Simulation summary

compound, symmetry, functional, remark, formation enthalpy [eV atom⁻¹]
Ga3Al2Bi2Sb3, #5, LDA, -, -0.09
LaSi3, #59, rev-vdW-DF2, doubtful: it includes the strain energy of another functional's geometry, -0.28
Ca2NbO3, #12, PBEsol, -, -2.51
Al4N3P, Cm, r²SCAN, -, -1.19
RbIBr2, P63/mmc, SevenNet-l3i5 (machine-learned potential), -, -1.07
TaZrMo2P4, #38, r²SCAN, -, -0.91
MoAu, #67, BLYP, -, 0.15
InGa2AlSb2As2, #38, PET-MAD-S 1.6 (machine-learned potential), -, -0.31
NbRh2Al, #123, r²SCAN, -, -0.84
Hf2Zr2P, #164, SevenNet-l3i5 (machine-learned potential), -, -0.41
Mg2ZrO4, #74, MACE-MPA-0 (machine-learned potential), -, -3.07
Ga2Al2Te5Se, #8, rVV10, -, -0.36